First-principles data

| Compound | Symmetry | Method | Compression modulus [GPa] |
|---|---|---|---|
| BaCu2Zn2 | C2/c | r²SCAN | 49 |
| NaAlH3BP2O10 | C2/c | r²SCAN | 74 |
| BaPtO3 (barium platinate) | C2/m | r²SCAN | 84 |
| SrLa2S2F4 | I4/mmm | r²SCAN | 92 |
| Cr3Rh | Pm-3n | r²SCAN | 120 |
| AgIn3Se5 | P1 | r2SCAN+rVV10 | 35 |
| ZrFe4Al8 | I4/mmm | r²SCAN | 128 |
| TiRh2Cu | P4/mmm | r²SCAN | 220 |